DFT results

According to DFT-r2SCAN, Ta2SnB [P63/mmc] has a real part ε1 of the complex permittivity for 633 nm light of 2.0 and an imaginary part of the dielectric function at 633 nm of 13.

According to r2SCAN+rVV10, Tl2Ag2TiSe4 [C222, No. 21] has a computed min. direct gap of 1.81 eV and a computed band gap including spin-orbit coupling of 1.29 eV.